{"formula": "orthorhombic TiMnSb", "sg": "#62", "xc": "TASK", "remark": "doubtful", "density of states within about 0.4 eV of the Fermi level [states/eV per atom]": 0.365, "spin polarisation near the Fermi level [%]": -82.94, "largest spin moment on one atom [μB]": 3.803}